[r2SCAN meta-GGA] Cu2InY2 (space group P4/mbm, No. 127), +1.6% [110] uniaxial strain: theoretical band gap = 0.00 eV
[r2SCAN meta-GGA] In3Al2GaN5As (space group Cm): theoretical band gap = 0.00 eV
[r2SCAN meta-GGA] AgZn5 (space group F-43m, No. 216): theoretical band gap = 0.00 eV
[r2SCAN meta-GGA] BIr3La (space group Pm-3m, No. 221): theoretical band gap = 0.00 eV
[HSEsol] CoH6Rb3 (space group Fm-3m, No. 225), at 3 gigapascals: theoretical band gap = 4.54 eV
[r2SCAN meta-GGA] Al3Co3Ti2 (space group R-3m, No. 166): theoretical band gap = 0.00 eV
[DFT (PBEsol)] CoGaNiV (space group F-43m, No. 216): theoretical band gap = 0.00 eV
[HSE06 hybrid DFT] Al4As4GaP (space group R3m, No. 160), constrained to the InAl4PAs4 lattice: theoretical band gap = 1.99 eV
[HSE06 hybrid DFT] F6HfV (space group Fm-3m, No. 225): theoretical band gap = 3.85 eV
[HSE06 hybrid DFT] GeLi2MgSe4 (space group I-42m, No. 121): theoretical band gap = 2.75 eV
[r2SCAN meta-GGA] RuSiZr (space group P-62m, No. 189), +1.2% shear, axes [1-100] and [0001]: theoretical band gap = 0.00 eV [lab value: unstrained RuSiZr (Fe2P type, P-62m): band gap 0 eV (a metal, no gap)]
[DFT (PBEsol)] titanium(III) oxide (Ti2O3) (space group Ia-3, No. 206), constrained to the Mn2O3 lattice: theoretical band gap = 0.00 eV [lab value: unstrained Ti2O3 (α, R-3c): band gap 0.1 eV (approximate value)]
[HSE03] Bi2S3SbSc6 (space group C2/m, No. 12): theoretical band gap = 0.00 eV
[HSE06 hybrid DFT] Sc2TaNbO8 (space group Pnc2), +2.4% biaxial strain in the (001) plane: theoretical band gap = 4.36 eV
[MS-PBEl] Sn2Re2Se5Te3 (space group P3m1), at 4 GPa: theoretical band gap = 0.00 eV
[r2SCAN meta-GGA] S2Se2TiW (space group P-3m1, No. 164), (0001) plane strained biaxially by -0.5%: theoretical band gap = 0.00 eV
[optPBE-vdW] Ca3PbSn2O9 (space group P-3m1): theoretical band gap = 0.72 eV
[HSE06 hybrid DFT] Hg2Mg3SSe4 (space group R3m, No. 160), +2.4% [0001] uniaxial strain: theoretical band gap = 1.01 eV
[HSEsol] Ba2GeMg6Si2 (space group Ima2, No. 46): theoretical band gap = 0.00 eV
[TM] Cs4CrSnBr12 (space group R-3m): theoretical band gap = 0.00 eV
[HSE06 hybrid DFT] BiK2Mg2Sb (space group P4mm, No. 99): theoretical band gap = 1.45 eV
[vdW-DF2] copper molybdate (CuMoO4) (space group P4/nbm, No. 125): theoretical band gap = 0.00 eV
[MS-PBEl] GaSnZn2 (space group Pmma, No. 51): theoretical band gap = 0.00 eV
[HSE06 hybrid DFT] Pt3S2Se3Te (space group Cm, No. 8), (010) plane strained biaxially by -1.5%: theoretical band gap = 0.00 eV